r2SCAN with HSE06 band edges gives CuZn on 3C-SiC(001) (remark: this method failed its lab check) a barrier height Φ_Bn of 0.51 eV and a barrier height Φ_Bp of 1.72 eV. r2SCAN+rVV10 with HSE06 band edges predicts that Ta3S2(010) on Si2N2O(100) (remark: this method failed a lab check: a barrier's change between two metals on one substrate) has a barrier height Φ_Bn of 3.67 eV and a barrier height Φ_Bp of 2.98 eV. r2SCAN+rVV10 with HSE06 band edges predicts that Au(111) on SrCaSn(001) (remark: this method failed a lab check: a barrier's change between two metals on one substrate) has a barrier height Φ_Bn of 0.61 eV and a barrier height Φ_Bp of 0.01 eV. r2SCAN+rVV10 with HSE06 band edges predicts that Fd-3m YPt2(100) on I4/mmm Sr2ZnN2(001) (remark: this method failed a lab check: a barrier's change between two metals on one substrate) has a barrier height Φ_Bn of 0.35 eV and a barrier height Φ_Bp of 1.27 eV. r2SCAN with HSE06 band edges gives the AlN(0001)/Be interface (remark: this method failed its lab check) a barrier height Φ_Bn of 2.84 eV and a barrier height Φ_Bp of 2.77 eV. r2SCAN with HSE06 band edges predicts that the AlN(000-1)/TiCr2 interface (remark: this method failed its lab check) has a barrier height Φ_Bn of 1.64 eV and a barrier height Φ_Bp of 3.96 eV. r2SCAN+rVV10 with HSE06 band edges predicts that single-layer WSSe (Se side down) contacted by Ag(100) (remark: this method failed a lab check: a barrier's change between two contacts, against spectra) has a barrier height Φ_Bn of 0.757 eV and a barrier height Φ_Bp of 1.173 eV. r²SCAN predicts that C_Si substitutional impurity at the NiSi(001)∥Si(001) interface (1.12×10¹⁴/cm²) (remark: another sort of site lies lower; an idealized interface; this method failed its lab check) has an electron injection barrier at the contact of 0.64 eV and a Schottky barrier height for holes of 0.14 eV. r2SCAN+rVV10 with HSE06 band edges gives NbAs(001) on FeP2(101) (remark: this method failed a lab check: a barrier's change between two metals on one substrate) a barrier height Φ_Bn of 0.75 eV and a barrier height Φ_Bp of 0.86 eV. r2SCAN+rVV10 with HSE06 band edges predicts that HfRu(110) on rhombohedral MoS2(0001) (remark: this method failed a lab check: a barrier's change between two metals on one substrate) has a barrier height Φ_Bn of 0.65 eV and a barrier height Φ_Bp of 0.76 eV. r2SCAN with HSE06 band edges predicts that Ti2Ga on GaP(001) (remark: this method failed its lab check) has a barrier height Φ_Bn of 1.09 eV and a barrier height Φ_Bp of 1.15 eV. r2SCAN with HSE06 band edges predicts that the InP(110)/Cu interface (remark: this method failed a lab check: a barrier's change between two contacts on one III–V crystal; this method failed a lab check: a barrier's change between two nitrides or other such compounds on Si or Ge) has a barrier height Φ_Bn of 0.26 eV and a barrier height Φ_Bp of 1.07 eV. In the lab, Cu on InP shows a Schottky barrier for electrons of 0.44 eV ((110) face, 300 K, n-type, chemically etched surface, C-V) and a Schottky barrier for holes of 0.85 eV ((110) face, 300 K, p-type, chemically etched surface, I-V).